Formula & System & Theory & Remark & Result \\
\hline
CCHCHCHO* + O* → CCHCCHO* + OH* step on the (321) surface of Mo & - & r2SCAN+rVV10//rev-vdW-DF2 & not checked against measurements & ΔE of reaction with adsorbates at infinite separation 0.40 eV \\
methylated amorphous SiO2 (a model of SiOCH), with 2.8 Si-CH3 and 1.4 OH per nm² & reaction O-H* + TiI4 → O-TiI3* + HI, 1.45 nm² cell & ωB97M-V//r2SCAN+rVV10 with a CCSD(T) cluster correction & not checked against measurements; one patch of a glass that a learned potential made; the slab may have a lower form & E(adsorbed products) − E(separated reactants) -0.82 eV; ΔE_r for non-interacting reactants going to non-interacting products -0.58 eV; reaction energy for desorption of the gaseous product 0.24 eV \\
bare (0001) face of ruthenium & reaction Si(OH)(OtBu)3 → Si(OH)(OtBu)2* + OtBu* (Si(OH)(OtBu)3 = tris(tert-butoxy)(hydroxy)silane), lateral cell area: 1.01 nm² & rev-vdW-DF2//r2SCAN+rVV10 & not checked against measurements & ΔE_rxn (separated reactants → adsorbed products, surface annealed) -2.08 eV \\
bare W(110) & reaction [S]* + Hf(OtBu)4 → OtBu* + [S]Hf(OtBu)3* (Hf(OtBu)4 = tetrakis(tert-butoxo)hafnium) at a full inhibitor layer of butanethiol (bound by BuSH → C4H9* + S* + ½ H2; 2.7 per nm²), less one molecule per cell,, 1.48 nm² cell & optB88-vdW//r2SCAN+rVV10 & not checked against measurements & E(adsorbed products) − E(separated reactants) -0.71 eV \\
surface reaction CH3CNHCH3_ads → CH3CNHCH2_ads + H_ads on single-crystal Ir(111) & - & r2SCAN+rVV10//rev-vdW-DF2 & not checked against measurements & ΔE of reaction with adsorbates at infinite separation -0.19 eV \\
scission of surface-bound CNH into surface-bound NH and a carbon adatom on the Al/Ni termination of NiAl(110) & - & RPBE//rev-vdW-DF2 & not checked against measurements & ΔE of reaction with adsorbates at infinite separation -0.29 eV \\
SiH_ads → H_ads + Si_ads on the (111) surface of copper & - & r2SCAN+rVV10//rev-vdW-DF2 & not checked against measurements & ΔE of reaction with adsorbates at infinite separation 0.19 eV \\
the reaction Ta(CH3)2* → Ta(CH2)(CH3)* + H* on Si-terminated TaSi2(10-12) & - & r2SCAN+rVV10//rev-vdW-DF2 & this method puts whole depositions too far uphill & ΔE of reaction with adsorbates at infinite separation -0.56 eV \\
bare TiN(100) & reaction Hf(NMe2)4 → C8H23HfN4* + H* (by C-H scission, on the surface's metal atoms; Hf(NMe2)4 = tetrakis(dimethylamido)hafnium) at a full inhibitor layer of pyridine (bound by pyridine → C5H4N* + ½ H2; 4.5 per nm²), less one molecule per cell,, 1.78 nm² cell & rev-vdW-DF2//r2SCAN+rVV10 & not checked against measurements & E(adsorbed products) − E(separated reactants) 1.75 eV \\
surface reaction N2(ad) → 2 N(ad) on Rh(111) with coadsorbed NH (7.9 nm⁻²) & simulation cell of 1.01 nm² in the surface plane & r2SCAN+rVV10//rev-vdW-DF2 & not checked against measurements; the slab's lower magnetic state isn't used & ΔE of reaction with adsorbates at infinite separation 1.57 eV \\
H loss from CHCHCCHCHC* to give CCHCHCCHC* and H* on Si-terminated C49-TiSi2(021) (a axis shortest, b axis longest) & - & RPBE//rev-vdW-DF2 & not checked against measurements; the surface itself rearranges & ΔE of reaction with adsorbates at infinite separation 0.35 eV \\
bare Pt(111) & reaction MoO2Cl2 → MoO2Cl* + Cl* at a full inhibitor layer of (dimethylamino)trimethylsilane (bound by SiMe3(NMe2) → SiC5H14N* + ½ H2; 1.8 per nm²), less one molecule per cell,, 1.67 nm² cell & r2SCAN+rVV10 & not checked against measurements & E(adsorbed products) − E(separated reactants) -2.24 eV \\
the reaction SiBr2Cl2* → SiBrCl2* + Br* on Si-terminated TiSi(210) (axes b < c < a) & - & rev-vdW-DF2 & not checked against measurements & ΔE of reaction with adsorbates at infinite separation -1.88 eV \\